{"compound": "Al(CH3)3* → Al(CH3)2* + CH3* step on a mixed Al/Rh-terminated RhAl(110) slab carrying 5.9 co-adsorbed Cl per nm²", "system": "in-plane cell area 1.01 nm²", "method": "r²SCAN+rVV10//rev-vdW-DF2", "remark": "the same calculation in rev-vdW-DF2 missed its lab check on clean surfaces' barriers; the layer rearranges into a higher form than its reference, and a lower one may exist", "activation barrier from the adsorbed reactant [eV]": 0.40, "reverse activation barrier from the separately adsorbed products [eV]": 0.76, "energy of the transition state relative to the gas-phase reactant [eV]": -0.77}
{"compound": "CH3NCH(ads) → CH3NC(ads) + H(ads) on RuAl(110) with mixed Al/Ru termination", "method": "RPBE//rev-vdW-DF2", "remark": "not checked against measurements", "reaction energy (each species adsorbed separately) [eV]": -0.23}
{"compound": "4H-SiC(0001):H (1 H per top Si)", "system": "etch step (*C)2SiH2 + H(g) → (*C)SiH2• + *CH (H• breaking the Si-C back bond, from the C side; once the site has reacted with 1 H2), simulation cell of 0.98 nm²", "method": "r²SCAN+rVV10", "remark": "not checked against measurements; on the hexagonally stacked one of this polytype's two terraces; other bonds change too", "reaction energy (from the separated reactants to the product) [eV]": -0.49}
{"compound": "HfO2(-111) in its monoclinic phase, terminated by 2.3 terminal and 2.3 bridging OH per square nanometre, with OH then replaced by F at a density of 4.6 per square nanometre", "system": "recoil ejection of Hf from the surface, kick along the outward normal to the Hf atom, which has 5 Hf-O and 2 Hf-F bonds to the surface and lies 1.19 Å below the highest atom, 1.31 nm² cell at 0 K, one trajectory after a recoil of 22.85 eV, the departing fragment being the kicked atoms with any ligands that hung on them, less any that have broken away", "method": "r²SCAN molecular dynamics", "kinetic energy of the departing fragment along the normal (at 134.2 fs) [eV]": 1.36, "kinetic energy of the departing fragment along the normal (at 172.46 fs) [eV]": 2.27, "kinetic energy of the departing fragment along the normal (at 203.73 fs) [eV]": 1.76, "kinetic energy of the departing fragment along the normal (at 240.24 fs) [eV]": 0.83}
{"compound": "wurtzite AlN", "space_group": "P63mc", "system": "B on Al's site next to interstitial N, charge +1, spin 1, about Cs symmetry, nucleus: N with 1 N at 1.27 Å and 2 Al at 1.89 Å, part of the defect, 1.27 Å from the atom with the most spin", "method": "HSE06", "remark": "the ground state is unsure", "isotropic ¹⁴N hyperfine coupling a [MHz]": 9.27, "axial ¹⁴N hyperfine coupling b (A∥ = a + 2b) [MHz]": 11.8, "quadrupole coupling eQVzz/h of ¹⁴N [MHz]": -1.90, "field-gradient asymmetry η": 0.44, "net spin on the atom (in its Voronoi cell) [electrons]": 0.745, "net s spin on the atom (in its PAW sphere) [electrons]": 0.016}
{"compound": "reaction Ru(cymene)(tmm)* → Ru(cyclo[C(CH(CH3)2)CHCHC(CH2)CHCH])(tmm)* + H* on Ru(0001) precovered with 5.0 O per nm²", "system": "1.59 nm² cell, cymene: p-cymene, tmm: trimethylenemethane", "method": "RPBE//rev-vdW-DF2", "energy of the transition state less that on the clean surface, both relative to the gas [eV]": 0.54}
{"compound": "diamond (carbon)", "system": "vacancy–H complex (Va_C–H_i), M_tot = 2 μ_B at q = -1, M_tot = 1 μ_B at q = -2", "method": "HSE06", "remark": "from an extrapolated curve; such barriers missed their lab check, and real ones can be far lower", "classical capture barrier from the configuration-coordinate curves (electron capture at charge -1) [eV]": 1.05}
{"compound": "1H-MoTe2 monolayer, free-standing, with one top-side Te point vacancy and one Zr atom", "method": "HSE06+rVV10 on r²SCAN+rVV10 geometries", "remark": "the same calculation in r2SCAN+rVV10 missed its lab check", "binding energy (at its deepest site, against the free atom, positive if bound) [eV]": 7.43, "energy relative to the free atom (at the transition state for passing through) [eV]": -3.30, "energy relative to an adatom on the pristine sheet (at its deepest site) [eV]": -4.84, "energy relative to an adatom on the pristine sheet (at the transition state for passing through) [eV]": -0.72}
{"compound": "Mg-substituted polar orthorhombic HfO2 with Mg on 3.12% of cation sites, having compensating vacancies on 1.56% and uncompensated vacancies on 3.12% of its O sites", "system": "no applied stress, one SQS realization with cell contents Hf31MgO61", "method": "r²SCAN+rVV10", "mean Born effective charge of Mg [e]": 2.39, "mean Born effective charge of Hf [e]": 5.08, "mean Born effective charge of O [e]": -2.62}
{"compound": "gaseous pyrazole", "method": "binary-encounter-Bethe (BEB) theory on G0W0 levels//ωB97X-D3(BJ)", "remark": "this method missed its lab check", "peak total electron-impact ionization cross section [Å²]": 11.0}
{"compound": "(110) face of bare tantalum", "system": "ordered monolayer of the carboxylic acid C13H23F3O2 (R-COOH → RCOO* + ½ H2, R = 12,12,12-trifluorododecyl), surface density 3.26 molecules per nm², 1 in each cell", "method": "rev-vdW-DF2", "remark": "this kind of calculation missed its lab check; such tilts were far too large; a carboxylate has bent over, and binds through its carbon too", "tilt of the tails from the surface normal [degrees]": 54}
{"compound": "GaP (gallium monophosphide)", "system": "Zn–vacancy complex (Zn_Ga–Va_P), lowest formation energy configuration for each q", "method": "HSE06", "remark": "not checked against measurements", "lowest principal value of the elastic dipole (positive if it expands the crystal) (charge 0) [eV]": -9.8, "middle principal value of the elastic dipole (positive if it expands the crystal) (charge 0) [eV]": -2.1, "highest principal value of the elastic dipole (positive if it expands the crystal) (charge 0) [eV]": -1.3}
{"compound": "O_i point defect near the interface of a-HfO2 on a-In3GaZn2O8", "system": "1.4 Å into the amorphous HfO2 from interface 2, bonded to 2 Hf + 1 O at charge 0, bonded to 2 Hf + 1 Zn at charge -2, Fermi level at the VBM of amorphous In3GaZn2O8, against O2 molecules", "method": "HISS", "remark": "one site in one model; not checked against measurements", "formation energy (charge 0) [eV]": 0.72}
{"compound": "the aqueous oxidation of the Si-Si bond of SiH2F-SiH3 (a cluster model of silicon) by H2O2 with HF", "system": "3 further explicit waters, etchant at 1 mol/L, its parts already together, one-step oxidation", "method": "DLPNO-CCSD(T)/CBS//B3LYP-D4 plus ωB97M-V/SMD solvation", "remark": "this method missed its lab check", "Gibbs energy barrier at 25 °C (largest rise from the reactants or any minimum reached first) [kJ/mol]": 82.1, "log10 of the Eyring rate per bond in s⁻¹ (25 °C, 1 mol/L of preassociated etchant)": -1.6}
{"compound": "exchange reaction RuH2(O)F2(g) + SiH4(g) → RuH3(O)F(g) + SiH3F(g)", "method": "transition-state theory with Eckart tunneling on PW6B95-D3(BJ)//ωB97X-D3(BJ)", "remark": "not checked against measurements; a species has a lower, rearranged form", "log10 of the rate constant in cm³ molecule⁻¹ s⁻¹ (100 °C, high-pressure limit)": -16.9, "log10 of the rate constant in cm³ molecule⁻¹ s⁻¹ (200 °C, high-pressure limit)": -16.2, "log10 of the rate constant in cm³ molecule⁻¹ s⁻¹ (300 °C, high-pressure limit)": -15.7, "log10 of the rate constant in cm³ molecule⁻¹ s⁻¹ (400 °C, high-pressure limit)": -15.3}
{"compound": "hydroxyl-terminated alpha-Al2O3(0001) with 5.1 terminal and 5.1 bridging OH groups per square nanometer", "system": "C atom (in C6H8N, which has no bond to the surface; bonded to H and 2 C; one of 5 alike) of reacted aniline (turned into C6H8N (with H from the slab, with no bond to the surface)), adsorbate coverage of 0.73 per nm²", "method": "HSE06 ΔSCF on r²SCAN+rVV10 geometries", "remark": "not checked against measurements; other products may be lower", "core-level C 1s binding-energy shift (relative to C bonded to H and 2 C in gaseous aniline, a mean over 5 such atoms) [eV]": 1.39}